Simulation summary

bare Cu(111), reaction CoCp2 → Co(C5H5)* + C5H5* (CoCp2 = bis(cyclopentadienyl)cobalt) at a full inhibitor layer of acetylacetone (enol) (bound by Hacac → C5H7O2* + ½ H2; 2.7 per nm²), 1.48 nm² cell / r2SCAN+rVV10 (remark: not checked against measurements; a spectator ligand has slipped on or left its metal; from a constrained structure, not a true saddle; the inhibitors move aside, over an unknown barrier) / transition-state energy (relative to the separated reactants): 0.66 eV / activation barrier (from the adsorbed state): 1.38 eV / shift of the transition-state energy by the inhibitor (inhibited less uninhibited surface, each at its best site): 0.51 eV
reaction [B(OH)3] + C6H6O2 ⇌ [B(C6H5O2)(OH)2] + H2O in aqueous solution, ligand, in any protonation state: catecholate / ωB97M-V/SMD//B3LYP-D4 with no outer waters (remark: not checked against measurements, and ωB97M-V/SMD's mean absolute error on binding constants is 8.1 log units) / log10 of the equilibrium constant at 25 °C: -4.1 / standard Gibbs energy of reaction at 25 °C: 23.6 kJ/mol
diamond cubic Si [Fd-3m], Ga on Si's site next to interstitial C, charge 0, spin 1/2, about C2v symmetry, nucleus: Ga with 1 C at 1.92 Å and 2 Si at 2.32 Å, part of the defect, 1.92 Å from the atom with the most spin / PBEsol on HSE06 geometries / net spin on the atom (in its Voronoi cell): 0.004 electrons
amorphous Al2O3 on amorphous SiO2, interstitial H (charge +1; 4.0 Å into the amorphous Al2O3 from the interface; nearest its centre are H at 0.0 Å, O at 1.0 Å and O at 2.2 Å) in a stack / PBEsol on HSE06 geometries (remark: atoms' shifts narrowly missed their lab check; one small model of the interface) / initial-state O 1s binding-energy shift caused by the defect (one atom 3.1 Å from the defect's centre, the higher in value of 2 sorts there): 0.85 eV / initial-state Al 2p binding-energy shift caused by the defect (one atom 3.2 Å from the defect's centre): 0.47 eV / initial-state Al 2p binding-energy shift caused by the defect (one atom 3.4 Å from the defect's centre): 0.72 eV
P42/nmc ZrO2 containing 6.25 cation% Al, 6.25 cation% Y and compensating vacancies on 3.12% of O sites, cell and ions relaxed to zero stress, single Zr28Al2Y2O62 SQS cell / r2SCAN (remark: not checked against measurements) / theoretical band gap (counting any defect levels): 4.36 eV
CHOH_ad → HCO_ad + H_ad on Al-terminated γ-TiAl (110) / rev-vdW-DF2 / O-H distance in the transition state (breaking bond): 1.13 Å / magnitude of the transition state's imaginary frequency (rigid slab): 455 cm-1 / net Bader charge on the adsorbate in the transition state: -1.75 e / zero-point correction to the forward barrier: -0.13 eV
amorphous In-Ga-Zn oxide (In:Ga:Zn = 5:1:3), In atom (bonded to 5 O and 1 H; to 6 O without the defect; 2.30 Å from the defect) at an O vacancy holding one H (charge +1; as H on metal; the missing O was bonded to 2 In, 1 Ga and 1 Zn; nearest metals Ga at 2.0 Å, In at 2.3 Å, In at 2.5 Å, Zn at 2.5 Å and In at 3.4 Å) / LAK on r2SCAN geometries (remark: such values missed their lab check, which had only other elements; a learned potential made the glass; the sign means little, as η is near 1) / quadrupole coupling C_Q of ¹¹⁵In: -201 MHz
reaction YCl2(NCO)(g) + e⁻ → YCl(NCO)(g) + Cl⁻(g) / CCSD(T)//ωB97X-D3(BJ) (remark: not checked against measurements) / thermochemical threshold energy at 0 K: 1.78 eV
rutile SnO2 [P4_2/mnm, tetragonal], interstitial magnesium atom, chemical potentials referenced to the elemental phases / r2SCAN with HSE06 band edges (remark: a lower state may be missing; not checked against measurements) / formation energy with Fermi level in mid gap: -3.82 eV / most stable charge with Fermi level in mid gap: 2 e
amorphous In-Ga-Zn-O (In:Ga:Zn = 10:1:1), O atom (bonded to 3 In; 3.74 Å from the defect) at an O vacancy (charge +2; the missing O was bonded to 3 In; nearest metals In at 1.9 Å, In at 2.2 Å, In at 2.6 Å, In at 3.5 Å and In at 3.7 Å) / LAK on r2SCAN geometries (remark: such values missed their lab check; a learned potential made the glass; the structure isn't a minimum in HSE06; includes a lasting rearrangement of the glass) / quadrupole coupling C_Q of ¹⁷O: 3.56 MHz
gaseous RhCp(CNMe), name: (cyclopentadienyl)(methyl isocyanide)rhodium / ωB97M-V//ωB97X-D3(BJ) (remark: not checked against measurements; a ground state's spin is unsure) / vertical ionization energy: 6.07 eV / adiabatic ionization energy: 5.79 eV / vertical electron affinity: 0.44 eV / adiabatic electron affinity: 1.07 eV
W at the coincidence interface of Ru(0001) with β-Si3N4(0001), substituting for Ru 0.9 Å from the interface plane, one solute atom per 1.58 nm², matched at 25:3 surface cells, rotated by 30°, Si3N4 strained by 2.6% and 2.6% / r2SCAN (remark: not checked against measurements; an idealized interface, with no sites tried inside the Si3N4) / segregation energy from a substitutional site in bulk Ru (negative if bound): -0.43 eV
amorphous In-Ga-Zn-O (In:Ga:Zn = 2:3:1), In atom (neighbours O at 2.06, 2.08, 2.10 and 2.16 Å; nearest metal Ga at 3.19 Å; 4.06 Å from the defect) at an O vacancy (charge +1; the missing O was bonded to 1 In, 1 Ga and 1 Zn; nearest metals Ga at 1.7 Å, Zn at 2.0 Å, In at 2.1 Å, In at 3.2 Å and Zn at 3.5 Å) / LAK on r2SCAN geometries (remark: a learned potential made the glass; this form is never the stable one in HSE06) / net s spin on the atom (in its PAW sphere): 0.007 electrons / net p spin on the atom (in its PAW sphere): 0.003 electrons / net d spin on the atom (in its PAW sphere): 0.000 electrons
bare Ru(0001) surface, reaction MoCl4* → MoCl3* + Cl* (further dissociation; following MoCl5 → MoCl4* + Cl*; the grafted Mo is bonded to one Ru of the surface), 1.01 nm² supercell / RPBE//r2SCAN+rVV10 (remark: not checked against measurements; other bonds change too) / reaction energy: -0.46 eV
NiAl [Pm-3m, cubic], vacancy-mediated migration of silicon, substituting for Al, as a complex with a vacant Al site / RPBE on r2SCAN geometries (remark: not checked against measurements; an upper bound; activation energies built on it missed their lab check) / migration barrier (in all three dimensions): 1.67 eV / top of the highest hop in which the guest moves (above the lowest guest-vacancy pair): 1.58 eV
zinc-blende InP [F-43m], Li on In's site, in the growth that favours it most, with chemical potentials relative to the elements of -1.12 eV for Li and -0.57 eV for In / r2SCAN+rVV10 with HSE06 band edges (remark: not checked against measurements) / formation energy with Fermi level at valence band top (charge -2): 3.18 eV / formation energy with Fermi level in mid gap: 1.77 eV